Simulation summary

| formula | case | functional | remark | E − E(bulk P42/mnm rutile + free H2O) at 0 K [meV per cation] |
|---|---|---|---|---|
| free-standing TiO2 in the rutile structure (P42/mnm, (100) slab, thickness = 6 cation layers) | 2×2 cell, with 5 H2O taken up on each face per 54 Å² cell | r2SCAN+rVV10 | not checked against measurements; these methods wrongly put other TiO2 phases below rutile | -132.1 |